Simulation summary

tetragonal MoSi2 (I4/mmm), atomic site-swapping disorder, long-range order parameter 0.90, where 1 is ordered and 0 random, begun with parallel moments; DFT (PBEsol) (remark: relaxed without spin); mean absolute local magnetic moment 0.00 μB; highest absolute value of the atom-resolved magnetic moments mi 0.00 μB
cubic Ni3Al (Pm-3m), random substitution of aluminum by nickel, 12.0 per 100 lattice sites, or 48% of the Al sites, begun with parallel moments; DFT (PBEsol) (remark: any ferromagnetism of this host is weak, and may not be real); mean absolute local magnetic moment 0.33 μB; highest absolute value of the atom-resolved magnetic moments mi 0.61 μB
amorphous Co20Si80, melt-quenched, begun with parallel moments; LDA on PBEsol geometries (remark: not fully relaxed; a learned potential made the glass); mean local moment magnitude 0.00 μB; maximum on-site moment magnitude 0.00 μB
CoAl (Pm-3m), randomly placed Al atoms on Co sites, 6.1 per 100 lattice sites, or 12% of the Co sites, begun with parallel moments; DFT (PBEsol); mean absolute local magnetic moment 0.05 μB; highest absolute value of the atom-resolved magnetic moments mi 0.36 μB
cubic NiAl (Pm-3m), random substitution of aluminum by niobium, 2.8 per 100 lattice sites, or 6% of the Al sites, begun with parallel moments; DFT (PBEsol); mean absolute local magnetic moment 0.00 μB; highest absolute value of the atom-resolved magnetic moments mi 0.07 μB
Co2Si (Pnma), randomly placed Si atoms on Co sites, 3.1 per 100 lattice sites, or 5% of the Co sites, begun with parallel moments; r2SCAN on PBEsol geometries (remark: any ferromagnetism of this host is weak, and may not be real; this functional tends to overestimate metals' moments); mean absolute local magnetic moment 0.45 μB; highest absolute value of the atom-resolved magnetic moments mi 1.27 μB
tetragonal Al3Ti (I4/mmm), random substitution of aluminum by titanium, D022 structure, 6.2 per 100 lattice sites, or 8% of the Al sites, begun with parallel moments; LDA on PBEsol geometries (remark: relaxed without spin); mean absolute local magnetic moment 0.00 μB; highest absolute value of the atom-resolved magnetic moments mi 0.00 μB
amorphous Ni45Al30O25, melt-quenched, begun with parallel moments; r2SCAN on PBEsol geometries (remark: its elements have begun to separate, so it may depend on the cell's size; this functional tends to overestimate metals' moments; a learned potential made the glass); mean local moment magnitude 0.14 μB; maximum on-site moment magnitude 0.95 μB